First-principles data

crystal; symmetry; system; functional; result
Ba2Sr2P2O; I4/mmm, no. 139; -; r2SCAN+rVV10; formation enthalpy -1.8 eV/atom
Cu3Ga3Al; P-3m1; -; r²SCAN; "shear modulus 39 GPa; Young's modulus 104 GPa"
Ba2Sr4Ge3N4; Ccce, no. 68; temperature: 300, bands: hse06, doping: 20; r2SCAN's bands fitted to HSE06's (with spin-orbit coupling); signed HSE06+SOC energy gap of the underlying bands (negative = overlap) 0.07 eV
Hf2Te3(11-20) surface; R-3, no. 148; -; r2SCAN+rVV10; surface energy γ 0.8 J/m2